Computed values

LDA+SOC predicts that Pu2Ni2Sn in #127 (remark: not the ground state) has a computed band gap of 0.00 eV.

HSE06 gives Mg2Zn3SSe4 in #44 a lattice parameter a of 4.050 Å, a unit-cell parameter b of 4.061 Å, a c-axis length of 28.80 Å, a mass per unit volume of 4.155 g/cc, a ⟨d_NN⟩ of 2.472 Å and a shortest interatomic distance of 2.395 Å.

PET-OMat-S (machine-learned potential) predicts that neutral V_{In} (site 2 of 2) in Zr12In3Ga in #123 (32-atom supercell, elemental reference states) has an E_form of 3.27 eV.

SevenNet-l3i5 (machine-learned potential) gives neutral V_{Sc} (4-fold site) in MgYSc4Se8 in #160 (28-atom supercell, elemental reference states) an E_form of 3.41 eV.

r2SCAN+SOC gives TiPdZn2 (110) in #216 (t_film = 10.8 Å) a γ_surf of 1.65 J m⁻².

Experimentally, V2O5 (Pmmn) has an electron affinity of 6.46 eV. LDA predicts that a 2D form of vanadium pentoxide in #12 (2 monolayers) has an electron affinity (EA) of 7.18 eV.

HSE06 predicts that Al4NP3 (11-20) in #160 (t_film = 3.7 Å) has an ionization potential (IP) of 6.43 eV.

HSEsol predicts that MgCd2Se3 (10-10) in #164 (t_film = 10.3 Å) has a computed band gap of 1.07 eV.